rev-vdW-DF2 predicts that CHC(C)O adsorbed on Cu(111) has a shortest interfacial C–Cu bond, adsorbate C to surface Cu of 1.90 Å, a largest C-C bond length inside the adsorbate of 1.50 Å, an intra-adsorbate C–H bond length of 1.11 Å and an intra-adsorbate C–O bond length of 1.22 Å.